DFT results

Ge3N4 (P31c) | r2SCAN meta-GGA | mean Bader basin volume (Ge) 8.5 Å³ | mean Bader basin volume (N) 15.2 Å³
Sc3ZnO (P63/m) | r2SCAN meta-GGA | mean Bader basin volume (Sc) 12.9 Å³ | mean Bader basin volume (Zn) 32.9 Å³ | mean Bader basin volume (O) 11.5 Å³